[r²SCANh] monoclinic Sr24MoSi7O8 (space group Pm, #6): volume = 26.2 Å³ per atom
[HSE] rhombohedral FrRbS (space group R-3m, #166): theoretical least direct gap = 2.84 eV, theoretical band gap with spin-orbit coupling = 2.50 eV
[HSE] monoclinic Pb15Zr16TeO48 (space group Cm, #8): net magnetic moment = 0.00 μB per atom
[RPBE] tetragonal Ag2TaNiSe4 (space group P-42m, #111), (100) surface plane, slab: large (remark: relaxed again to a volume 9% larger than its try's): adsorption energy of CO by RPBE = -0.75 eV
[r²SCAN+rVV10] monoclinic K2Sn2O3 (space group C2/m, #12): net magnetic moment = 0.00 μB per atom
[HSE] rhombohedral Mg2Ge3O8 (space group R-3m, #166): theoretical least direct gap = 5.55 eV, density = 4.94 g/cm³, energy above competing phases = 35 meV/atom
[r²SCAN] CuZr16CN14 (space group P3m1), no spin: volume = 12.5 Å³ per atom
[r²SCAN] orthorhombic LaHg2Ga3 (space group Cmcm, #63): formation energy = -0.39 eV per atom
[r²SCAN+rVV10] hexagonal MoB4 (space group P63/mmc, #194): formation energy = -0.27 eV per atom
[r²SCAN] orthorhombic CaYNiGa3 (space group Pmmn, #59): volume = 20.4 Å³ per atom
[r²SCAN] monoclinic KBa3ZnTa3N8 (space group P21/c, #14): shear modulus = 36 GPa, Young's modulus = 93 GPa
[r²SCAN] Hg3Ga2S6 (space group P21): binding energy of a hydrogen-like donor = 12.8 meV, orbital radius of a hydrogen-like donor = 36.1 Å, static permittivity that screens a point charge = 15.6
[r²SCAN] cubic ordered Hf0.5Ti0.5Ru (space group Fm-3m, #225): formation energy = -0.82 eV per atom
[r²SCAN] rhombohedral Ti6Ru7Be (space group R-3, #148), (07-72) surface plane: surface energy = 2.91 J/m²
[r²SCAN] tetragonal Hf5Si4 (space group P41212, #92), (001) surface plane: surface energy = 2.18 J/m²
[r²SCAN] trigonal Ni2GaAlSi (space group P3m1, #156): net magnetic moment = 0.00 μB per atom